DFT results

Q: What does r2SCAN+rVV10 give for SiOI2 (Cmc2_1, #36)?
A: The theoretical lowest direct bandgap is 3.91 eV.

Task: estimate the r²SCAN result for Ba2BC2N2(CN) (Cm, #8).
Answer: theoretical lowest direct bandgap 2.94 eV